SNF₃ (Pnma, No. 62), under 2 GPa pressure by r²SCAN+D3(BJ) -> theoretical band gap 4.90 eV
Ni₅Cu₃ (R-3m, No. 166) by PBEsol -> theoretical band gap 0.00 eV
Co₃Pt₃Cu (Cm, No. 8), [001], [010] shear strain component = +2.25% by r2SCAN -> theoretical band gap 0.00 eV
Al6AsSb5 (Pmm2) by HSE06 -> theoretical band gap 1.52 eV
C₂₀H₂₀F₆O₄PS₁₂ (P-1, No. 2), ε = +1.5% along [010], all other strain components zero by r²SCAN+D3(BJ) -> theoretical band gap 0.00 eV
W₅TiNi₂ (P-4m2, No. 115) by HSE06 -> theoretical band gap 0.00 eV
LuTiTaO6 (P-31c) by HSE06 -> theoretical band gap 5.01 eV
MgCdSe2 (P-6m2) by HSE06@PBE -> theoretical band gap 1.04 eV
VZrPtS₆ (P3m1, No. 156) by rev-vdW-DF2 -> theoretical band gap 0.00 eV
Ni₂AuCuSn₄ (P312, No. 149) by HSE06 -> theoretical band gap 0.00 eV
Cr₅B₃ (I4/mcm, No. 140), +1.5% equibiaxial strain in (001), other strain components zero by r²SCAN+rVV10 -> theoretical band gap 0.00 eV [expt.: unstrained Cr5B3 (I4/mcm): band gap = 0 eV (metallic, no gap)]
Sc₂Pd₂Ge₃ (Cmcm, No. 63), constrained to the Sc₂Ni₂Ge₃ lattice by r2SCAN -> theoretical band gap 0.00 eV
KVCl6 (F-43m), +2% uniaxial strain along [111], other dimensions held by rSCAN -> theoretical band gap 1.05 eV
Hf4C2AsSe (P-6m2), -1.5% biaxial strain in the (0001) plane by WC -> theoretical band gap 0.00 eV
Ga₄AlN₂As₃ (Imm2, No. 44) by evGW0@r²SCAN -> theoretical band gap 1.27 eV
CuPN2 (I-42d), -1.6% uniaxial strain along [001] by r2SCAN -> theoretical band gap 2.12 eV